DFT results

formula; system; functional; remark; shortest N(adsorbate)-Hf(surface) bond length [angstrom]; d_min(H···O) for N-H···O hydrogen bonds donated by the adsorbate [angstrom]; largest adsorption-induced change in N-H bond length [angstrom]
NH3/aminated m-HfO2(001) (3.8 μ-NH2 and 3.8 μ-OH per nm²); coverage 0.95 per nm², intact; r2SCAN+rVV10; the surface is metastable, as it has a lower form; 2.42; 2.20; 0.007